| Formula | System | Theory | Remark | Result |
|---|---|---|---|---|
| Mg_Al substitution at the Σ5 (310)[001] STGB in Cu3Au-type Al3Sc | 0.95 solute atoms/nm² | DFT (PBEsol) | not checked against measurements | segregation energy from the same sort of site in bulk Al3Sc (negative if bound) at the most stable site -0.32 eV |
| rutile titania | substitutional Ga on the Ti site (Ga_Ti), M_tot = 1 μ_B at q = 0, M_tot = 0 μ_B at q = -1 | HISS | depends on the cell's size; the host also self-traps holes; from an extrapolated curve; such barriers missed their lab check, and real ones can be far lower | E_b,p (classical, CC diagram, q = -1 before capture) 0.09 eV; Marcus-theory energy barrier to hole capture, initial charge -1 0.08 eV |
| amorphous In-Ga-Zn oxide (In:Ga:Zn = 1:4:1) | O atom (bonded to 2 Ga and 2 Zn at 1.83 to 2.14 Å), defect-free, quenched sample 5 | r2SCAN with semicore states | such values missed their lab check; a learned potential made the glass | oxygen-17 quadrupolar coupling C_Q -2.74 MHz |
| HfF4 surface with (-111) orientation | reaction Hf* + 4 F* + 2 Hacac(g) → Hf vacancy + HfF2(acac)2(g) + 2 HF(g) at a top Hf atom (originally bonded to 6 F), 1.78 nm² slab cell | RPBE//r2SCAN+rVV10 | r2SCAN+rVV10 missed its lab check on which materials etch | ΔE_overall per atom removed 1.34 eV |